Computed values

vdW-DF gives Na₆ZnGe₂ (C2/m, no. 12) a computed band gap of 0.00 eV. PBE0@PBE gives Ga4AlP5 (Imm2) a computed band gap of 2.92 eV. DFT-r2SCAN predicts that ordered Al₀.₂₅Ga₀.₇₅H₃ (R-3m, no. 166) has a computed band gap of 1.18 eV. DFT-HSE06 gives the (0001) surface of Sc2O3 (R-3c) (9.6 Å film) a computed band gap of 5.85 eV. Measurements on bulk Sc2O3 (cubic, Ia-3) find a band gap of 6.0 eV.